Co3 N1 Tl1 [No. 221] by PET-OMat-S (machine-learned potential) => volume per atom 12 Å3/atom
Mn5 Si3 [No. 193], uniaxially strained by +2% along [11-20], zero transverse strain by DFT (LDA) => D(E) averaged from about 0.4 eV below to about 0.4 eV above EF 1.141 states/eV per atom, strain energy Es 6.288 meV/atom, axial stress under uniaxial loading (tensile positive) 9.415 GPa
Ge1 N4 Si2 [No. 6], [010] axis strained uniaxially by -2% by DFT (LDA) => lattice constant a 7.758 Å, lattice parameter b 2.898 Å, cell parameter along the c axis 7.777 Å, ρ_calc 4.045 g/cm^3, average nearest-neighbor distance ⟨dNN⟩ 1.742 Å, shortest center-to-vertex distance in the Si coordination polyhedron 1.713 Å
Hf1 Si8 Ti3 [No. 21] by SevenNet-l3i5 (machine-learned potential) => lowest optical-branch frequency at the BZ center (negative for an imaginary mode) 121.9 1/cm